DFT results

PBEsol gives PbTe2 (I4/mcm) a formation energy from the elements of -0.19 eV/atom.